DFT results

| compound | space group | case | theory | remark | result |
|---|---|---|---|---|---|
| Hf2ZrO | Pnna | - | MS1 | - | calculated band-gap energy 0.00 eV |
| Ba2CuF6 | Cmce | neutral fluorine vacancy defect (5-fold site), supercell of 36 atoms | DFT (r2SCAN) | - | total magnetization of the cell 3 Bohr magnetons; largest local magnetic moment (spin contribution) 0.732 Bohr magnetons |
| Pd3Ni3Ge2Si | P-62m | (10-10) face, film thickness 16.1 Å | DFT (r2SCAN) | - | DOS within ~0.2 eV of E_F 0.332 states/eV per atom |
| Sc2InN3 | C2/c | neutral In-on-Sc antisite (site 2 of 2), 36-atom cell | TM | - | calculated largest gap near E_F 1.590 eV; calculated highest occupied to lowest unoccupied eigenvalue gap 1.590 eV |
| CuAl2Se3I | Cm | - | DFT-PBEsol | - | lowest q = 0 optical phonon frequency ν_opt (minus sign if imaginary) 37.18 cm⁻¹ |
| SrSn2Te3 | Pmc21 | - | N12 | - | calculated largest gap near E_F 0.455 eV; calculated highest occupied to lowest unoccupied eigenvalue gap 0.455 eV |
| MnFe3 | P63/mmc | - | SevenNet-0 (machine-learned potential) | - | lowest q = 0 optical phonon frequency ν_opt (minus sign if imaginary) 110.8 cm⁻¹ |
| La2IrPd | P4/mmm | (110) face, film thickness 5.0 Å | DFT-PBEsol | - | surface energy per unit area 0.73 J/m^2 |
| Cd9SnSe8 | R3m | far pair | DFT (r2SCAN) | - | largest local magnetic moment (spin contribution) 0.463 Bohr magnetons |
| ZrPt6Zn5 | Cmmm | - | DFT (r2SCAN) | - | volume per atom 14.9 Å3/atom |
| MnFe3Co | I4mm | neutral Fe vacancy (next to 4 Fe and 4 Mn), 25-atom cell, from the pure elements | mBEEF | doubtful: it includes the strain energy of another functional's geometry | energy of formation 1.95 eV |
| La2Ir4RhGe3 | P-4m2 | neutral lanthanum on the iridium site (site 3 of 3), pure-element reservoirs, 30-atom supercell | rev-vdW-DF2 | doubtful: it includes the strain energy of another functional's geometry | energy of formation 1.72 eV |
| CdSn2Te3 | I4/mmm | - | DFT (r2SCAN) | - | DOS within ~0.4 eV of E_F 0.183 states/eV per atom |
| Hg3Zn2SeTe4 | Imm2 | neutral mercury vacancy defect (site 2 of 3), pure-element reservoirs, 30-atom supercell | SevenNet-l3i5 (machine-learned potential) | - | energy of formation 0.78 eV |
| In3Se4 | C2/m | (010) face, film thickness 9.9 Å | HISS | - | work function 4.67 eV |
| Ru3CoNi2Al6 | I4/mmm | - | hybrid DFT (HSE06) | - | DOS within ~0.4 eV of E_F 0.144 states/eV per atom |
| Mg3Cd2Zn3O8 | Pm | neutral Mg vacancy (site 3 of 3), 32-atom cell | DFT-PBEsol | - | total magnetization of the cell 2 Bohr magnetons; largest local magnetic moment (spin contribution) 0.405 Bohr magnetons |
| Zn4C4PN7 | P1 | - | hybrid DFT (HSE06) | - | ρ 3.121 g/cc; average distance from each atom to its closest neighbor 1.442 Å; unit-cell edge length a 5.378 Å; b-axis lattice constant 6.826 Å; c-axis lattice parameter 7.295 Å; average N nearest-neighbor distance 1.219 Å |
| Mg9In2Al | P4/mmm | neutral aluminum interstitial, supercell of 48 atoms | DFT (r2SCAN) | - | maximum host-atom displacement Δr_max 1.238 Å |
| Ca3Cu2O5 | Immm | (010) face, film thickness 3.8 Å | DFT-PBEsol | - | DOS within ~0.2 eV of E_F 0.550 states/eV per atom |
| Sr2PtPd3Al4 | P-4m2 | - | DFT (r2SCAN) | - | DOS within ~0.4 eV of E_F 0.462 states/eV per atom |
| Pb4Cd3SeTe6 | P-1 | - | TASK | - | calculated largest gap near E_F 0.839 eV; calculated highest occupied to lowest unoccupied eigenvalue gap 0.839 eV |
| H2Cd2O3 | P-3m1 | 2D slab, 1L | r²SCAN+D3(BJ) | - | ionisation energy 4.01 eV |
| Ga5AlAs2Sb4 | Pmm2 | neutral Ga vacancy (site 3 of 5), 24-atom cell | DFT (r2SCAN) | - | mean radial displacement of the defect's first coordination shell (positive outward) -0.386 Å; maximum host-atom displacement Δr_max 0.996 Å |